DFT results

## Al2C3Nb2Ti3 (#166), neutral Ti on the Al site (TiAl), vs. pure elements, 40 atoms/cell
r²SCAN+SOC results
remark: doubtful: it includes the strain energy of another functional's geometry
formation enthalpy: 1.14 eV

## Ta5NbS8 (Pm)
LDA results
remark: doubtful: it includes the strain energy of another functional's geometry
alloy formation enthalpy from the P63/m parent compounds Nb3S4 and Ta3S4: -2.285 meV atom⁻¹

## ScPd6Sb (P4/mmm), Ga substituting for Sb, 1 in 4
r2SCAN results
density of states N(E) averaged over approximately E_F ± 0.4 eV: 0.409 states/eV per atom

## Li6MgNa9 (#160), middle pair
PBEsol results
density of states N(E) averaged over approximately E_F ± 0.4 eV: 0.498 states/eV per atom

## HfPt2S6 (#148), free-standing 2D crystal, 2-layer-thick film
GW (G₀W₀@PBEsol) results
computed band-gap energy: 2.45 eV

## Mn2Ir2Co2GaSi (P-4m2), Al substituting for Ga, 1 in 4
r²SCAN+rVV10 results
density of states N(E) averaged over approximately E_F ± 0.4 eV: 0.372 states/eV per atom
spin polarization P close to the Fermi level: 61.83 %
net magnetic moment of the simulation cell (spin only): 36.41 μB
max. atomic spin moment m_s: 3.480 μB

## C10N2O3Zr15 (#2), pair in the far arrangement
MS-PBEl results
remark: doubtful: it includes the strain energy of another functional's geometry
energy change ΔE on forming the pair from isolated defects: -0.059 eV

## As4Ga3In2Sb (#119)
PBEsol results
remark: without LO-TO splitting
top zone-centre optical mode: 251 cm-1

## Au2Nb2V (0 0 1) surface (#139), 15.2 Å thick film
mBEEF results
density of states N(E) averaged over approximately E_F ± 0.2 eV: 0.778 states/eV per atom

## La6RhSn2 (P31m), neutral H interstitial, 27-atom cell
r2SCAN results
greatest distance moved by any host atom: 1.123 Å

## CaMgSr14 (#123), neutral Ca on the Sr site (CaSr) (site 3 of 5), vs. pure elements, 32 atoms/cell
r2SCAN results
formation enthalpy: 0.01 eV

## CoGeMg (1 0 0) surface (#129), 17.3 Å thick film
HSE06 results
E_vac − E_F: 4.24 eV